Simulation summary

LaNiSi [I41md], r2SCAN structure by hybrid DFT (HSE06) => product of bulk resistivity and electron mean free path for current along a, with constant mean free path 17.3 ×10⁻¹⁶ Ω m², resistivity–mean free path product for transport along c, constant-λ approximation 31.0 ×10⁻¹⁶ Ω m², resistivity × mean free path (constant MFP, based on direction-averaged conductivity) 20.3 ×10⁻¹⁶ Ω m²
Sc4Ir7Ge6 [Im-3m, No. 229], r2SCAN structure by DFT-PBEsol => ρ₀λ product (constant mean free path approximation) 24.6 ×10⁻¹⁶ Ω m²
Pt2Mo-type VNi2 [Immm, No. 71] by r²SCAN + spin-orbit coupling (remark: not checked against measurements) => product of bulk resistivity and electron mean free path for current along a, with constant mean free path 4.22 ×10⁻¹⁶ Ω m², ρ₀λ product along b (constant mean free path approximation) 6.62 ×10⁻¹⁶ Ω m², resistivity–mean free path product for transport along c, constant-λ approximation 19.9 ×10⁻¹⁶ Ω m², ρλ averaged over directions at constant λ 6.85 ×10⁻¹⁶ Ω m²
Nb4CoP [P4/mcc, No. 124], r2SCAN structure by DFT-PBEsol => product of bulk resistivity and electron mean free path for current along a, with constant mean free path 18.3 ×10⁻¹⁶ Ω m², resistivity–mean free path product for transport along c, constant-λ approximation 14.7 ×10⁻¹⁶ Ω m², resistivity × mean free path (constant MFP, based on direction-averaged conductivity) 16.9 ×10⁻¹⁶ Ω m²
CuNbTe2 [P2_1/m, No. 11], r2SCAN structure, axes b < a < c by hybrid DFT (HSE06) => resistivity × mean free path (constant MFP, based on direction-averaged conductivity) 43.7 ×10⁻¹⁶ Ω m²
CaZn2Al2 [I4/mmm, No. 139] by DFT-PBEsol (remark: not checked against measurements) => product of bulk resistivity and electron mean free path for current along a, with constant mean free path 11.1 ×10⁻¹⁶ Ω m², resistivity–mean free path product for transport along c, constant-λ approximation 12.2 ×10⁻¹⁶ Ω m², ρλ averaged over directions at constant λ 11.4 ×10⁻¹⁶ Ω m²
LaPt4Ge12 [Im-3, No. 204], r2SCAN structure by DFT (r2SCAN) => ρ₀λ product (constant mean free path approximation) 17.0 ×10⁻¹⁶ Ω m²
ZrPtGe [Pnma, No. 62], r2SCAN structure, axes b < a < c by LAK (remark: its Fermi surface is small, so slight doping could change this greatly) => product of bulk resistivity and electron mean free path for current along a, with constant mean free path 231 ×10⁻¹⁶ Ω m², ρ₀λ product along b (constant mean free path approximation) 127 ×10⁻¹⁶ Ω m², resistivity–mean free path product for transport along c, constant-λ approximation 206 ×10⁻¹⁶ Ω m², resistivity × mean free path (constant MFP, based on direction-averaged conductivity) 176 ×10⁻¹⁶ Ω m²